WBI2Cl4 (Pmma); r2SCAN+U+rVV10; formation energy -0.8 eV atom⁻¹
monoclinic AgBi₆S₉ (C2/m, no. 12); r2SCAN+rVV10; formation energy -0.4 eV atom⁻¹
triclinic La₄Mn₃NiO₁₂ (P1̄, no. 2); r2SCAN+rVV10; formation energy -3.0 eV atom⁻¹
BaCaTi2O5 (P4/mmm); r2SCAN+U; formation energy -3.2 eV atom⁻¹
hexagonal Br₃KV (P6₃/mmc, no. 194); r2SCAN+rVV10; formation energy -1.6 eV atom⁻¹
tetragonal CoN₂Sr₂ (I4/mmm, no. 139); r2SCAN+rVV10; formation energy -0.7 eV atom⁻¹
monoclinic H₄MnO₄ (Pc, no. 7); r2SCAN+rVV10; formation energy -1.3 eV atom⁻¹
spinel nickel cobalt sulfide; DFT (PBE); formation energy -0.5 eV atom⁻¹
tetragonal CaN₂Ti (I4̄2d, no. 122); HSEsol; formation energy -1.5 eV atom⁻¹
tetragonal BLi₈Sn (I4/mmm, no. 139); DFT (PBE); formation energy -0.1 eV atom⁻¹
BaPtAl4Si2 (P4/mmm); DFT (PBE); formation energy -0.6 eV atom⁻¹
orthorhombic AuCs₂LiS₂ (Cccm, no. 66); r2SCAN+rVV10; formation energy -1.1 eV atom⁻¹
tetragonal K₂O₁₂P₄Sr (I4̄, no. 82); HSE06 hybrid DFT; formation energy -2.5 eV atom⁻¹
monoclinic ordered Rb₀.₅Na₀.₅SiH₃ (Cm, no. 8); r2SCAN meta-GGA; formation energy -0.1 eV atom⁻¹
U2TaC3 (P-3m1); r2SCAN meta-GGA; formation energy -0.4 eV atom⁻¹
monoclinic AgMn₂Se₃ (Cc, no. 9); r2SCAN+rVV10; formation energy -0.6 eV atom⁻¹